Calculated properties

Task: estimate the DFT-PBE result for BNbC2 in R3m.
Answer: mass density 5.141 g/cm³, mean NN distance 1.782 Å, unit cell dimension a 3.058 Å, cell length c 15.29 Å and ⟨d_NN⟩ (Nb site, 4-fold coordination) 2.049 Å

Task: estimate the DFT-PBEsol result for SnCdTe2 in R-3m.
Answer: mass density 6.976 g/cm³, mean NN distance 3.046 Å, unit cell dimension a 4.365 Å, cell length c 21.05 Å and ⟨d_NN⟩ (Sn site, 6-fold coordination) 3.121 Å

Task: estimate the DFT-PBE result for Y2NiSiO6 in P4/mmm.
Answer: mass density 5.783 g/cm³, mean NN distance 1.945 Å, unit cell dimension a 3.692 Å, cell length c 7.596 Å and ⟨d_NN⟩ (Y site, 12-fold coordination) 2.645 Å

Q: What does DFT-PBEsol give for In3AlP2Bi2 in R3m?
A: The mass density is 5.940 g/cm³, the mean NN distance is 2.644 Å, the unit cell dimension a is 4.334 Å, the cell length c is 43.89 Å and the ⟨d_NN⟩ (Bi site, 4-fold coordination) is 2.814 Å.

Q: What does DFT-PBEsol give for Ta4V2C3N3 in P-62m?
A: The mass density is 12.23 g/cm³, the mean NN distance is 2.160 Å, the unit cell dimension a is 5.035 Å, the cell length c is 5.589 Å and the ⟨d_NN⟩ (V site, 6-fold coordination) is 2.143 Å.

Q: What does DFT-PBE give for Ge3Se2O4 in C2?
A: The mass density is 3.966 g/cm³, the mean NN distance is 1.905 Å, the unit cell dimension a is 5.595 Å, the lattice constant b is 10.95 Å, the cell length c is 6.014 Å and the β (conventional cell) is 91.30 deg.

Task: estimate the DFT-PBEsol result for LaSn2 in Cmce.
Answer: mass density 7.327 g/cm³, mean NN distance 3.145 Å, unit cell dimension a 6.383 Å, lattice constant b 6.489 Å, cell length c 16.47 Å and Sn-site bond distance averaged over the first neighbor shell 3.345 Å

Task: estimate the DFT-PBEsol result for Zr4NbN5 in Immm.
Answer: mass density 7.602 g/cm³, mean NN distance 2.247 Å, unit cell dimension a 3.191 Å, lattice constant b 4.526 Å, cell length c 15.97 Å and ⟨d_NN⟩ (Zr site, 6-fold coordination) 2.263 Å

Task: estimate the DFT-PBEsol result for YSc2Al3N6 in Cm.
Answer: mass density 3.694 g/cm³, mean NN distance 1.958 Å, unit cell dimension a 5.700 Å, lattice constant b 9.889 Å, cell length c 5.800 Å and β (conventional cell) 109.0 deg

Task: estimate the DFT-PBEsol result for CeAg2Ga2 in I4/mmm.
Answer: mass density 8.404 g/cm³, mean NN distance 2.649 Å, unit cell dimension a 4.301 Å, cell length c 10.58 Å and ⟨d_NN⟩ (Ag site, 4-fold coordination) 2.592 Å

Task: estimate the DFT-PBEsol result for SrH2 in Fm-3m.
Answer: mass density 3.061 g/cm³, mean NN distance 2.509 Å, unit cell dimension a 5.794 Å and ⟨d_NN⟩ (H site, 4-fold coordination) 2.509 Å
As measured, SrH2 (distorted PbCl2 type, Pnma) has a density of 3.27 g/cm³.

Task: estimate the DFT-PBEsol result for Sb2AlP3 in P-6m2.
Answer: mass density 4.107 g/cm³, mean NN distance 2.562 Å, unit cell dimension a 4.481 Å, cell length c 8.452 Å and ⟨d_NN⟩ (Al site, 5-fold coordination) 2.565 Å

Q: What does DFT-PBE give for B2 RuTi in Pm-3m?
A: The mass density is 8.458 g/cm³, the mean NN distance is 2.668 Å, the unit cell dimension a is 3.081 Å and the ⟨d_NN⟩ (Ti site, 8-fold coordination) is 2.668 Å.
In the lab, it shows a = 3.067 Å (B2).

Q: What does DFT-r2SCAN give for Cd3SnSe2Te2 in Pmmm?
A: The mass density is 6.790 g/cm³, the mean NN distance is 2.962 Å, the unit cell dimension a is 4.218 Å, the lattice constant b is 5.993 Å, the cell length c is 8.408 Å and the ⟨d_NN⟩ (Cd site, 6-fold coordination) is 2.976 Å.

Task: estimate the DFT-PBEsol result for Pt2Mo-type MoNi2.
Answer: mass density 9.929 g/cm³, mean NN distance 2.521 Å, unit cell dimension a 2.591 Å, lattice constant b 3.614 Å, cell length c 7.620 Å and ⟨d_NN⟩ (Mo site, 12-fold coordination) 2.565 Å

Task: estimate the DFT-PBE result for Cd5S2SeTe2 in I-4m2.
Answer: mass density 5.205 g/cm³, mean NN distance 2.684 Å, unit cell dimension a 4.442 Å, cell length c 31.06 Å and ⟨d_NN⟩ (Cd site, 4-fold coordination) 2.714 Å

Task: estimate the DFT-PBEsol result for HgCd2ZnO4 in P3m1.
Answer: mass density 7.563 g/cm³, mean NN distance 2.099 Å, unit cell dimension a 3.467 Å, cell length c 11.70 Å and ⟨d_NN⟩ (Hg site, 4-fold coordination) 2.233 Å

Task: estimate the DFT-PBEsol result for Zn2Hg2Se3Te in Pm.
Answer: mass density 6.912 g/cm³, mean NN distance 2.545 Å, unit cell dimension a 7.016 Å, lattice constant b 4.213 Å, cell length c 7.286 Å and β (conventional cell) 90.01 deg

Task: estimate the DFT-PBEsol result for Mn2TlS2 in I4/mmm.
Answer: mass density 7.321 g/cm³, mean NN distance 2.408 Å, unit cell dimension a 3.629 Å, cell length c 13.03 Å and ⟨d_NN⟩ (Mn site, 4-fold coordination) 2.192 Å

Task: estimate the DFT-PBE result for Pb2ZrNbO6 in Pmm2.
Answer: mass density 8.017 g/cm³, mean NN distance 2.124 Å, unit cell dimension a 4.155 Å, lattice constant b 8.263 Å, cell length c 4.190 Å and ⟨d_NN⟩ (Nb site, 5-fold coordination) 2.033 Å

Q: What does DFT-PBEsol give for Ag6BiSbO8 in P2?
A: The mass density is 8.165 g/cm³, the mean NN distance is 2.132 Å, the unit cell dimension a is 5.582 Å, the lattice constant b is 7.161 Å, the cell length c is 5.746 Å and the β (conventional cell) is 101.7 deg.

Q: What does DFT-PBE give for TlAu7O4 in C2/m?
A: The mass density is 11.55 g/cm³, the mean NN distance is 2.104 Å, the unit cell dimension a is 7.091 Å, the lattice constant b is 6.655 Å, the cell length c is 10.18 Å and the β (conventional cell) is 99.67 deg.

Task: estimate the DFT-PBEsol result for Pb2SbNbTe6 in P-3m1.
Answer: mass density 6.948 g/cm³, mean NN distance 2.898 Å, unit cell dimension a 7.458 Å, cell length c 6.919 Å and ⟨d_NN⟩ (Pb site, 12-fold coordination) 3.797 Å

Q: What does DFT-PBEsol give for CuZrMoO6 in P42nm?
A: The mass density is 5.601 g/cm³, the mean NN distance is 1.942 Å, the unit cell dimension a is 4.760 Å, the cell length c is 9.073 Å and the ⟨d_NN⟩ (Mo site, 6-fold coordination) is 1.922 Å.